* Cd3PbS2Te2 in P3m1, trigonal: MACE-MPA-0 (machine-learned potential) formation energy from the elements -0.44 eV per atom
* Sc4Sb3S in Cmmm, orthorhombic: r2SCAN+SOC formation energy from the elements -1.34 eV per atom
* YAlO2S in P4mm: BLYP formation energy from the elements -2.95 eV per atom
* MgRbTeI in P3m1, trigonal: PET-OMAD-S (machine-learned potential) formation energy from the elements -1.14 eV per atom
* Al4GaN3O3 in Pmm2: GGA-PBEsol formation energy from the elements -1.93 eV per atom
* Zn2Au4YLa5 in I4mm, tetragonal: AM05 (remark: doubtful: it includes the strain energy of another functional's geometry) formation energy from the elements -0.53 eV per atom
* Al2Lu6O in Fm-3m, cubic: SevenNet-0 (machine-learned potential) formation energy from the elements -0.84 eV per atom
* Pt2TiSc in Pmma, orthorhombic: HSE formation energy from the elements -1.18 eV per atom
* AlScLi2O4 in I-42m, tetragonal: WC (remark: doubtful: it includes the strain energy of another functional's geometry) formation energy from the elements -2.94 eV per atom
* ZrTi3N2 in Amm2: HSE formation energy from the elements -1.36 eV per atom
* RuLi2Br6 in R-3, rhombohedral: TM (remark: doubtful: it includes the strain energy of another functional's geometry) formation energy from the elements -1.04 eV per atom
* Hg3Cd4MgS8 in P3m1, trigonal: N12 formation energy from the elements -0.46 eV per atom
* GaNb3 in Pmmn, orthorhombic: GGA-PBEsol formation energy from the elements -0.12 eV per atom
* Cs2NaAlBr3F3 in Fmm2: PET-MAD-S 1.6 (machine-learned potential) formation energy from the elements -2.61 eV per atom
* Ir3Mg2Sb in P-3m1, trigonal: PET-MAD-S 1.6 (machine-learned potential) formation energy from the elements -0.33 eV per atom
* WCo in P4/mmm: OFR2 formation energy from the elements 0.05 eV per atom
* NbAu3Se3Te in R3m, rhombohedral: HSE formation energy from the elements -0.42 eV per atom
* NiAu2In in P4/mmm: MS0 formation energy from the elements -0.10 eV per atom
* GaNi2Zr2 in Cmmm, orthorhombic: LDA (remark: doubtful: it includes the strain energy of another functional's geometry) formation energy from the elements -0.57 eV per atom
* Li2BaSnO4 in I-42m: LDA (remark: doubtful: it includes the strain energy of another functional's geometry) formation energy from the elements -2.35 eV per atom
* CdGeP2 chalcopyrite: SCAN (remark: doubtful: it includes the strain energy of another functional's geometry) formation energy from the elements -0.14 eV per atom [observed: formation enthalpy = -97.2 kJ/mol]
* LiNa2S3 in Cm, monoclinic: r2SCAN+D3(BJ)-ATM (remark: doubtful: it includes the strain energy of another functional's geometry) formation energy from the elements -1.05 eV per atom
* Rh2Ni4AlGe5 in I4/mmm: HSE formation energy from the elements -0.31 eV per atom
* AlIn4P3N2 in Cm, monoclinic: GGA-PBEsol formation energy from the elements -0.16 eV per atom
* IrAuTe2 in R-3m, rhombohedral: vdW-DF3-opt1 (remark: doubtful: it includes the strain energy of another functional's geometry) formation energy from the elements -0.04 eV per atom
* InCuHf in P6_3/mmc, hexagonal: r2SCAN-L (remark: doubtful: it includes the strain energy of another functional's geometry) formation energy from the elements -0.13 eV per atom
* Li7P in Fm-3m: BLYP formation energy from the elements -0.17 eV per atom
* PbZr2GeS6Se2 in Cm, monoclinic: PET-OMat-S+D3(BJ) (machine-learned potential) formation energy from the elements -0.93 eV per atom
* LuNaAs2O6 in R3, rhombohedral: r2SCAN+D3(BJ)-ATM formation energy from the elements -2.00 eV per atom
* Ga2RuHf3 in P4/mmm, tetragonal: HSE (remark: doubtful: it includes the strain energy of another functional's geometry) formation energy from the elements -0.49 eV per atom
* AlPdMg4 in I422, tetragonal: HSE formation energy from the elements -0.36 eV per atom
* In2K2CsI5 in C2/m, monoclinic: r²SCAN formation energy from the elements -1.35 eV per atom